Task: estimate the HSE06 result for ordered In0.875Al0.125N [P3m1].
Answer: computed band gap 0.94 eV

Q: What does HSE06 give for CrB4 [Immm] (under uniaxial strain of +1.6% in the [100] direction, other dimensions fixed)?
A: The computed band gap is 0.00 eV.

Q: What does PBEsol+D3(BJ) give for In4Al2NSbAs4 [Pm]?
A: The computed band gap is 0.00 eV.

Q: What does LDA give for Al2SSeTe [Cm] (with the lattice vectors of Ga2SSeTe)?
A: The computed band gap is 1.11 eV.